DFT results

amorphous In-Ga oxide (In:Ga = 1:1), In atom (neighbours O at 2.06, 2.11, 2.15, 2.20, 2.23 and 2.43 Å; nearest metal In at 3.30 Å; 4.75 Å from the defect) at an O vacancy (charge +1; the missing O was bonded to 2 In and 1 Ga; nearest metals Ga at 1.7 Å, In at 1.9 Å, In at 2.7 Å, Ga at 3.1 Å and Ga at 3.3 Å) by LAK on r2SCAN geometries (remark: not checked against measurements; a learned potential made the glass; the isotropic part lacks core polarization; this form is never the stable one in HSE06) → isotropic ¹¹⁵In HFCC 35.8 MHz, ¹¹⁵In hyperfine interaction along the principal axis of weakest coupling 34.8 MHz, ¹¹⁵In HFCC (intermediate-magnitude principal component) 34.9 MHz, A_max(¹¹⁵In) (hyperfine principal value of largest magnitude) 37.9 MHz
gas-phase reaction GeFCl3 → GeFCl2 + Cl by r2SCAN-D4//PBE0-D3(BJ) → bond dissociation enthalpy at 298 K 368.5 kJ/mol